DFT results

Within HISS, the Li_Au defect (site 2 of 3) in orthorhombic Pd2Au5Zn (space group Pbam) (5% Li doping) is found to have a density of states within about 0.4 eV of the Fermi level of 0.202 states/eV per atom.
Al substituting for Sn in AuInSn (space group P42/mmc) (1 in 8) was studied in r2SCAN+SOC, where its density of states within about 0.4 eV of the Fermi level equals 0.334 states/eV per atom.
Within HSE06, the Sb_Si defect in orthorhombic Ir2Si (space group Pnma) (1-in-8 replacement) is found to have a density of states within about 0.4 eV of the Fermi level of 0.357 states/eV per atom.
Zn substituting for Co (site 1 of 7) in FeCo7Pd4 (space group P3m1) (14.3% Zn) was studied in OFR2, where its density of states within about 0.4 eV of the Fermi level equals 0.905 states/eV per atom, its spin polarisation near the Fermi level equals -56.98 %, its net spin moment of the cell equals 13.76 μB and its largest spin moment on one atom equals 2.659 μB.